Calculated properties

Crystal & Space group & Case & Theory & CBM depth below vacuum [eV] \\
\hline
β-Ca$_{2}$SiO$_{4}$ & P2$_{1}$/c & (10-1) facet, outermost layer 2 O, subsurface O, from the bulk band edges & r²SCAN & 0.51 \\